Formula  System  Theory  Remark  IR intensity per cell with the field normal to the surface [km/mol]
amorphous Ta2O5 surface carrying 4.7 × 10¹⁴ OH/cm²  band of the bend of OH bonded to Ta (the highest in wavenumber of 3 such; one mode per cell), 1.3 nm² cell  DFT (PBEsol)  not checked against measurements; one small patch, and a learned potential made the glass  73
(0001)-oriented β-Si3N4 with 6.0 NH2 and 6.0 NH surface species per nm²  band of the rock of NH2 bonded to Si (one mode per cell) at the reacting site before the step N-H* + SiH3(NiPr2) → N-SiH3* + HNiPr2, 1.5 nm² cell  r²SCAN+rVV10  not checked against measurements; less sure, as it couples to atoms that were held  0.1